Rb3Sr2PaO6 (C2/m) by r²SCAN -> hole effective mass at 9 degrees from the direction perpendicular to the ab plane 3.0 m_0, hole eff. mass (9° from a) 5.0 m_0, hole effective mass along [010] 5.3 m_0
GST-124 (R3m) by r²SCAN+rVV10 -> hole effective mass mh* in the (001) plane 0.20 m_0, c-axis hole mass mh,c 0.38 m_0
Na3Tl3SnCl8 (R-3m) by r²SCAN+rVV10 -> hole effective mass mh* in the (001) plane 2.4 m_0, c-axis hole mass mh,c 36 m_0
La2Ti2O5Se2 (C2/m) by r²SCAN -> hole effective mass along [010] 0.38 m_0, a-axis hole effective mass 0.66 m_0
KCrSe2 (R-3m) by r²SCAN -> hole effective mass mh* in the (001) plane 1.3 m_0, c-axis hole mass mh,c 6.0 m_0
calcium sulphite (P2_1/m) by r²SCAN -> a-axis hole effective mass 1.6 m_0, effective hole mass along the ab-plane normal 5.9 m_0, hole effective mass along [010] 6.9 m_0
CsNaLiH3 (Cmcm) by r²SCAN -> c-axis hole mass mh,c 0.57 m_0, a-axis hole effective mass 0.69 m_0, hole effective mass along [010] 4.8 m_0
C20H17NO2 (P1) by r²SCAN+rVV10 -> m* of holes at 6° from the normal to (100) 3.8 m_0, m* of holes at 5° from the c-axis 9.0 m_0
Li2BeI4 (I-42m) by r²SCAN+rVV10 -> hole effective mass mh* in the (001) plane 2.8 m_0, c-axis hole mass mh,c 3.5 m_0
RbGe2N3 (Cmc2_1) by r²SCAN -> a-axis hole effective mass 0.90 m_0, c-axis hole mass mh,c 2.2 m_0, hole effective mass along [010] 3.6 m_0
Mn2Hf3S8 (C2/m) by r²SCAN -> hole effective mass along [010] 0.74 m_0, hole effective mass at 6 degrees from the direction perpendicular to the ab plane 5.8 m_0, hole eff. mass (6° from a) 9.1 m_0
MgCd4Se5 (R3m) by r²SCAN+rVV10 -> hole effective mass mh* in the (001) plane 0.75 m_0, c-axis hole mass mh,c 12 m_0
Ca2CdSbP (Cmc2_1) by r²SCAN+rVV10 -> a-axis hole effective mass 0.13 m_0, hole effective mass along [010] 0.41 m_0, c-axis hole mass mh,c 0.68 m_0
TlTaV2O8 (Pnma) by r²SCAN -> a-axis hole effective mass 5.7 m_0, c-axis hole mass mh,c 8.3 m_0, hole effective mass along [010] 10 m_0
C14H14N8S4 (P2_1/c) by r²SCAN+rVV10 -> hole effective mass along [010] 25 m_0, hole effective mass at 31° from [101] 41 m_0
vanadium(II) phosphate (P2_1/c) by r²SCAN+U -> hole effective mass at 26° from [101] 10 m_0, hole effective mass at 9° from [10−1] 23 m_0